Compound & Symmetry & System & Method & Remark & Result \\
\hline
double perovskite AgCs$_2$AsCl$_6$ & - & +2.4% [001] uniaxial strain & DFT-PBE & - & average volume per atom 29.7 Å^3/atom \\
monoclinic Co$_2$RhIr & Cm, monoclinic & -1% [010] uniaxial strain & DFT-PBEsol & - & net magnetic moment μ 0.59 μ_B/atom \\
tetragonal VCaBaO$_4$ & I4mm, tetragonal & - & revTPSS & doubtful: it includes the strain energy of another functional's geometry & E$_f$ -2.72 eV atom⁻¹ \\
MgZn3O4 & P3m1 & -1.2% biaxial strain in the (0001) plane & DFT-PBEsol & - & hole effective mass (harmonic mean over directions) 0.628 m_e; ΔE vs. the undeformed cell 2.420 meV atom⁻¹; mean in-plane stress σ$_∥$ (positive = tensile) -2.594 GPa \\
LiV2Bi3O8 & Cm & - & PBE+U & - & net magnetic moment μ 0.29 μ_B/atom \\
cubic PtHfSi & F-43m, cubic & - & DFT-PBEsol & - & average electron effective mass 1.03 m_e \\
rhombohedral MoW$_3$O$_{12}$ & R-3, rhombohedral & - & HSE06@PBE & - & calculated direct band gap 1.998 eV \\
CaCu5-type Co$_5$La & - & under biaxial strain of +1.5% in the (0001) plane & DFT-PBE & - & strain perpendicular to the (0001) plane -1.548 % \\
TaNb2C3 & Amm2 & on the lattice of TaNb2N3 & optB88-vdW & - & density of states N(E) averaged over approximately E$_F$ ± 0.2 eV 0.727 states/eV per atom \\
tetragonal PbZnSc$_2$ & P4/mmm, tetragonal & - & DFT-PBEsol & - & average volume per atom 20.6 Å^3/atom \\
tetragonal FeMnGe$_4$ & I422, tetragonal & under biaxial strain of -1% in the (100) plane & SevenNet-l3i5 (machine-learned potential) & - & average volume per atom 14.5 Å^3/atom \\
orthorhombic GaCu$_3$Ni$_3$Ta & Pmmm, orthorhombic & at p = 12 GPa & DFT-PBEsol & - & average volume per atom 11.4 Å^3/atom \\
orthorhombic Au$_2$Cs$_2$I$_3$Cl$_3$ & Fmm2, orthorhombic & - & DFT-PBE & - & E$_f$ -0.98 eV atom⁻¹ \\
rhombohedral TiWCSi & R3m, rhombohedral & - & DFT (LDA) & doubtful: it includes the strain energy of another functional's geometry & E$_f$ -0.43 eV atom⁻¹ \\
rhombohedral Na$_3$SI & R3, rhombohedral & lattice fixed to that of Ag$_3$SI & DFT-PBE & - & hole effective mass (harmonic mean over directions) 0.804 m_e; VRH shear modulus G 11.35 GPa; isotropic Young's modulus in the Voigt–Reuss–Hill (VRH) scheme 31.49 GPa; C$_{11}$ 63.41 GPa; C$_{12}$ 37.19 GPa \\
hexagonal Sr$_2$KAsI$_2$ & P-6m2, hexagonal & - & DFT-PBEsol & doubtful & static ε$_r$ 10.1 \\
CrSBr & - & sheet & DFT-HSE06 & - & ionization energy 7.07 eV \\
MnFePtCo5 & Pmmm & -1.2% uniaxial strain along [001] & DFT-PBEsol & doubtful & density of states N(E) averaged over approximately E$_F$ ± 0.2 eV 1.501 states/eV per atom; DOS spin polarization near E$_F$ -2.10 % \\
trigonal Zn$_2$HgMgS$_4$ & P3m1, trigonal & - & PET-OMat-S (machine-learned potential) & - & average volume per atom 22.5 Å^3/atom \\
cubic SnK$_2$Br$_6$ & - & - & DFT-PBE & - & average electron effective mass 0.35 m_e \\
hexagonal Co$_6$LiP$_4$ & P-6m2, hexagonal & under biaxial strain of +4.5% in the (10-10) plane & revTPSS & - & calculated band-gap energy 0.00 eV \\
Ga$_2$AlInAs$_3$Sb & Pmm2 & - & DFT-PBEsol & - & density of states N(E) averaged over approximately E$_F$ ± 0.2 eV 0.015 states/eV per atom \\
trigonal ZnPbS$_2$ & P3m1, trigonal & - & rev-vdW-DF2 & - & hole effective mass (harmonic mean over directions) 0.578 m_e \\
hexagonal AlBaGe & P-6m2, hexagonal & under biaxial strain of +0.75% in the (0001) plane & PET-OMAD-S (machine-learned potential) & - & average volume per atom 27.8 Å^3/atom \\